Task: estimate the HSE06+D3 result for CdIn2SnAs4 [I-42m, No. 121].
Answer: formation energy -0.21 eV per atom

Q: What does RPBE give for Mg3Ag4In [R-3m]?
A: The adsorption energy of H by RPBE is 0.15 eV.

Q: What does r²SCAN give for the (001) surface of MgNi2Si2 [Cmcm] (no spin)?
A: The work function is 3.08 eV.

Task: estimate the HSE result for Zn4InGaO7 [P6_3/mmc, No. 194].
Answer: calculated least direct gap 2.79 eV